Calculated properties

ωB97M-V/C-PCM//B3LYP-D4 gives the aqueous cleavage of the Ti-N bond of Ti(NH2)3-NHTi(NH2)3 (a cluster model of a nitrogen-rich nitride of Ti) by HO2⁻ (keeping its O-O bond) (1 M etchant, 3 more waters treated explicitly, bond from the metal to the incoming group forms first) (remark: this method missed its lab check; includes the metal's uptake of water; the metal may hold too few waters; forms with a further bridge, which can be much lower, were left out) a Gibbs energy of the reactant complex relative to the separated reactants (25 °C) of -239.9 kJ/mol, a Gibbs energy of the first transition state relative to the separated reactants (Ti-O forms and H transfer, 25 °C) of -246.7 kJ/mol, a Gibbs energy of the first intermediate relative to the separated reactants (with the bond whole and a new group other than water on the metal, 25 °C) of -251.2 kJ/mol, a Gibbs energy of the second intermediate relative to the separated reactants (with the bond whole and a new group other than water on the metal, 25 °C) of -289.5 kJ/mol, a Gibbs energy of the third transition state relative to the separated reactants (H transfer, 25 °C) of -272.2 kJ/mol and a Gibbs energy of the third intermediate relative to the separated reactants (with the bond whole and a new group other than water on the metal, 25 °C) of -277.3 kJ/mol.
DD-PBE0 on HSE06 geometries predicts that a Co dopant on a Si site in 3C-silicon carbide (3C polytype, charge 0, spin 1/2, about Cs symmetry, nucleus: Si with 4 C at 1.86 to 1.89 Å, 3.13 Å from the atom with the most spin) (remark: the isotropic part lacks core polarization) has an isotropic ²⁹Si hyperfine coupling a of -19.6 MHz and an axial ²⁹Si hyperfine coupling b (A∥ = a + 2b) of -1.70 MHz.